MACE-MPA-0+D3(BJ) (machine-learned potential) run on MgZrSe2 (P63/mmc) finished: wavenumber of the lowest-lying optical phonon at the Brillouin zone centre (negative if imaginary) = 66.19 cm-1
PET-OMat-S (machine-learned potential) run on Ti8SiC3 (R-3m) finished: wavenumber of the lowest-lying optical phonon at the Brillouin zone centre (negative if imaginary) = 142.6 cm-1
rVV10 run on C5H8N4O4 (Cc), under 6 GPa finished: wavenumber of the lowest-lying optical phonon at the Brillouin zone centre (negative if imaginary) = 76.40 cm-1
HSE06 run on Si (C2/m) finished: wavenumber of the lowest-lying optical phonon at the Brillouin zone centre (negative if imaginary) = 101.1 cm-1
PET-OMAD-S (machine-learned potential) run on Au2PBi (I-42d) finished: wavenumber of the lowest-lying optical phonon at the Brillouin zone centre (negative if imaginary) = 30.19 cm-1
PET-OMat-S (machine-learned potential) run on TiIrNi2Ge2 (P4mm) finished: wavenumber of the lowest-lying optical phonon at the Brillouin zone centre (negative if imaginary) = 73.50 cm-1
MACE-MPA-0 (machine-learned potential) run on ScBi3Ti2O9 (C2/m) finished: wavenumber of the lowest-lying optical phonon at the Brillouin zone centre (negative if imaginary) = -157.0 cm-1
EAM (force field) run on Co5Al (P4/mmm) (remark: doubtful: it relaxed to a cell whose proportions differ from the given one's by over 8%) finished: wavenumber of the lowest-lying optical phonon at the Brillouin zone centre (negative if imaginary) = 89.17 cm-1
HSE06 run on Mn8Ge (I4/mmm) finished: wavenumber of the lowest-lying optical phonon at the Brillouin zone centre (negative if imaginary) = 99.53 cm-1
SevenNet-l3i5 (machine-learned potential) run on LiBrF6 (R-3m) finished: wavenumber of the lowest-lying optical phonon at the Brillouin zone centre (negative if imaginary) = -233.2 cm-1
SevenNet-l3i5 (machine-learned potential) run on HfWMn4 (F-43m) finished: wavenumber of the lowest-lying optical phonon at the Brillouin zone centre (negative if imaginary) = 105.1 cm-1
rVV10 run on C16H8Br2As2O2 (P21/c) (remark: doubtful: the cells may differ in a second way, such as a distortion that only some of them made, so their differences needn't come from the stated change) finished: wavenumber of the lowest-lying optical phonon at the Brillouin zone centre (negative if imaginary) = 13.47 cm-1
LDA run on AgAlSiO4 (I-4) finished: wavenumber of the lowest-lying optical phonon at the Brillouin zone centre (negative if imaginary) = 92.60 cm-1
PET-OMat-S (machine-learned potential) run on AgZn2InSe4 (Pm) finished: wavenumber of the lowest-lying optical phonon at the Brillouin zone centre (negative if imaginary) = 21.01 cm-1
PBEsol run on RbBeSb (P63/mmc) finished: wavenumber of the lowest-lying optical phonon at the Brillouin zone centre (negative if imaginary) = 44.24 cm-1
AM05 run on LaPdAs (P-6m2) finished: wavenumber of the lowest-lying optical phonon at the Brillouin zone centre (negative if imaginary) = 30.52 cm-1